## borophosphosilicate glass (Si₂₈B₆P₄O₇₅, B:P:Si = 3:2:14), reaction Si-O + H2 → Si-H + H-O of one molecule with one Si-O bond, single typical site: bond length 1.62 Å, Si under attack with 4 O neighbors, departing O with 2 Si neighbors and a bond angle of 136°
r2SCAN+rVV10 results
remark: not checked against measurements; the glass is a bond-switching model
energy of the molecule beside the bond before it reacts (relative to the free gas and the empty glass): 0.18 eV

## Sc in place of Hf at the 180° domain wall on (100) in polar orthorhombic (Pca21) HfO2, with the tetragonal pattern reversed and the polar layers in register, charge -1, defect at (0, 0, 0) of the non-polar parent's cell, one defect per 51 Å² of wall, wall moving with oxygen crossing the cation plane
LDA on r2SCAN+rVV10 geometries results
remark: not checked against measurements
barrier for the same area of wall without the defect: 0.124 eV

## In-Ga-Zn oxide (amorphous, 1:1:4 metal atomic ratio), In atom (neighbours O at 2.07, 2.12, 2.20, 2.25, 2.39 and 2.57 Å; nearest metal Zn at 3.11 Å; 3.91 Å from the defect) at an O vacancy holding two H (charge +1; as two H on metals; the missing O was bonded to 2 In and 2 Zn; nearest metals Zn at 2.0 Å, In at 2.0 Å, Zn at 2.2 Å, In at 2.9 Å and Ga at 3.0 Å)
r2SCAN results
remark: a learned potential made the glass; the structure isn't a minimum in HSE06; this form is never the stable one in HSE06
net s spin on the atom (in its PAW sphere): -0.001 electrons
net p spin on the atom (in its PAW sphere): -0.001 electrons
net d spin on the atom (in its PAW sphere): 0.001 electrons

## clean m-HfO₂(-111), surface O atom (bonded to 2 Hf, and to C of the adsorbate; level with the adsorbate-free surface's top heavy atom) beside intact adsorbed HCOOH, surface coverage 0.76 nm⁻²
PBEsol ΔSCF on r2SCAN+rVV10 geometries results
remark: its lab check passed, but had no case like this; at best metastable, as a reacted form is lower
core-level O 1s binding energy (from the vacuum level of the adsorbate-free surface, calibrated to one measured line): 536.80 eV
core-level O 1s binding-energy shift (relative to the substrate's own line): 1.15 eV